DFT results

With RPBE-D3//r²SCAN+rVV10, we obtain for benzaldehyde adsorbed on dried amorphous SiO2, with strained, exposed Si and 1.4 free OH per nm² (coverage 0.69 per nm², intact) (remark: the same calculation in r2SCAN+rVV10 missed its lab check; one small patch, and a learned potential made the glass; the surface is metastable, as it has a lower form; at best metastable, as a reacted form is lower in r2SCAN+rVV10) a binding energy to the surface (negative if bound) of -1.23 eV.